Formula	Space group	Method	Width of hyperbolic range [eV]	Mean interband ε2 from 800 to 2500 nm
In8Ga3Bi2	C2/m, No. 12	r²SCAN	0.00	99
SrScZn4	P6/mmm, No. 191	r²SCAN	0.00	23